According to r2SCAN, K2Cd(O2)(SeO4)2 in P-1, triclinic has a nearest neighbours (O–O) of 1.20 Å, a nearest neighbours (Se–O) of 1.63 Å, a nearest neighbours (Cd–O) of 2.26 Å and a nearest neighbours (K–O) of 2.75 Å.

At the r2SCAN+rVV10 level, Ba2As2S5 in Pca2_1, orthorhombic shows an elastic constant (C44) of 18.8 GPa, an elastic constant (C55) of 18.8 GPa and an elastic constant (C66) of 22.5 GPa.

According to r2SCAN, HfIrPt2 in P4/mmm has an electrons per atom (filled shells, Hf 5d) of 3.0, a band centre from the Fermi level (filled shells, Hf 5d) of -3.78 eV, an electrons per atom (filled shells, Ir 5d) of 8.0, a band centre from the Fermi level (filled shells, Ir 5d) of -2.91 eV, an electrons per atom (filled shells, Pt 5d) of 8.9 and a band centre from the Fermi level (filled shells, Pt 5d) of -3.97 eV.

At the r2SCAN level, YbGaAl in P63/mmc shows a mean interband ε2 from 800 to 2500 nm of 42.

According to r2SCAN, AgNiTiS3 in P2_1/m, monoclinic has a mean spins with what they induce (Ni) of 0.79 μB.

At the r2SCAN+rVV10 level, KNa2CuBr4 in Cmcm, orthorhombic shows a mean electron mass of 0.35 electron masses.

At the r2SCAN level, Li2CuSn2 in I41/amd shows an energy of formation of -0.32 eV per atom.

According to r2SCAN, YSc6Hf2 in P-6m2 has a states at the Fermi level per eV per atom of its element (Y 4d) of 0.54, a states at the Fermi level per eV per atom of its element (Sc 3d) of 0.61 and a states at the Fermi level per eV per atom of its element (Hf 5d) of 0.79.